First-principles data

[DFT-PBEsol] In2NSb (P-4m2, no. 115): mass per unit volume = 6.413 g/cm3, mean nearest-neighbour (NN) spacing = 2.376 Å, cell length a = 3.885 Å, c-axis lattice parameter = 6.269 Å, average distance from the Sb site to its 4 nearest neighbors = 2.820 Å
[DFT-r2SCAN] VNb2CN2 (P3m1, no. 156): mass per unit volume = 7.481 g/cm3, mean nearest-neighbour (NN) spacing = 2.145 Å, cell length a = 3.054 Å, c-axis lattice parameter = 7.608 Å, average distance from the V site to its 6 nearest neighbors = 2.118 Å
[rev-vdW-DF2] MoWTe4 (P-6m2, no. 187): mass per unit volume = 8.602 g/cm3, mean nearest-neighbour (NN) spacing = 2.734 Å, cell length a = 3.535 Å, c-axis lattice parameter = 14.09 Å, average distance from the Te site to its 3 nearest neighbors = 2.734 Å
[DFT-PBEsol] TiSiC2 (P3m1, no. 156): mass per unit volume = 3.584 g/cm3, mean nearest-neighbour (NN) spacing = 1.929 Å, cell length a = 3.187 Å, c-axis lattice parameter = 15.80 Å, average distance from the Ti site to its 4 nearest neighbors = 2.001 Å
[DFT-PBEsol] γ-Si3N4, +2.4% biaxial strain in the (001) plane: mass per unit volume = 3.890 g/cm3, mean nearest-neighbour (NN) spacing = 1.817 Å, shortest bond length from N to its first coordination sphere = 1.798 Å, longest N–neighbour distance in the first coordination sphere = 1.917 Å, relative change in the (001) interplanar spacing = -1.716 %; vs experiment: unstrained Si3N4 (cubic spinel, Fd-3m): density = 4 g/cm³ (X-ray density, X-ray diffraction)
[PBE+D3(BJ)] CdS (P-6m2, no. 187): mass per unit volume = 5.873 g/cm3, mean nearest-neighbour (NN) spacing = 2.742 Å, cell length a = 3.721 Å, c-axis lattice parameter = 3.407 Å, d_min(Cd–any atom) = 2.742 Å; vs experiment: CdS (hexagonal, P63mc): density = 4.82 g/cm³ (298 K)
[DFT-PBE] Lu2InGaO6 (P-6m2, no. 187): mass per unit volume = 8.000 g/cm3, mean nearest-neighbour (NN) spacing = 2.070 Å, cell length a = 3.551 Å, c-axis lattice parameter = 11.98 Å, average distance from the Lu site to its 6 nearest neighbors = 2.264 Å
[DFT-PBEsol] ScAlO3 (C2/m, no. 12): mass per unit volume = 3.551 g/cm3, mean nearest-neighbour (NN) spacing = 1.829 Å, cell length a = 12.60 Å, b lattice parameter = 3.116 Å, c-axis lattice parameter = 5.840 Å, angle β between the conventional lattice vectors a and c = 101.8 degrees; vs experiment: ScAlO3 (perovskite, Pnma): density = 4.28 g/cm³